Calculated properties

gaseous COCl2, name: carbonyl chloride; binary-encounter-Bethe (BEB) theory on G0W0 levels//ωB97X-D3(BJ) (remark: not checked against measurements); ⟨σ_ion v⟩ for Maxwellian electrons at kT_e = 2 eV: 9.9e-17 m³/s; ⟨σ_ion v⟩ for Maxwellian electrons at kT_e = 3 eV: 1.1e-15 m³/s; ⟨σ_ion v⟩ for Maxwellian electrons at kT_e = 5 eV: 9.3e-15 m³/s; ⟨σ_ion v⟩ for Maxwellian electrons at kT_e = 10 eV: 5.6e-14 m³/s
amorphous Si2N2O with 1.7 NH2, 3.4 OH and 3.4 NH per nm², F atom (in CF2; bonded to C; one of 2 alike) of reacted CF2 (inserted into a surface Si-N bond), coverage 0.85 per nm²; r²SCAN on r²SCAN+rVV10 geometries (remark: one small patch, and a learned potential made the glass; the surface is metastable, as it has a lower form; other products may be lower); Q_Bader of F (ground state): -0.68 e; Q_Bader of F (final state, incl. core-hole charge): 0.04 e; increase in the adsorbate's Bader electron population with the core hole (an overestimate of the charge transfer): 0.39; peak-to-peak variation of the initial-state fluorine 1s shift among like atoms: 0.11 eV
carbon (C) [Fd-3m, no. 227], aluminum–carbon defect pair (Al_{C}–C_{i}), charge -2, Cs symmetry, local vibrational mode: the 4th highest of 5 found about its light atoms, mostly of atoms other than the defect's C; r2SCAN meta-GGA (remark: the defect has a further local mode, which wasn't calculated); mode frequency (harmonic): 1465 cm⁻¹
gas-phase dissociative electron attachment e⁻ + LaH(OEt)2 → La(OEt)2⁻ + H; CCSD(T)//ωB97X-D3(BJ) (remark: not checked against measurements); thermochemical threshold Eth(0 K): 1.96 eV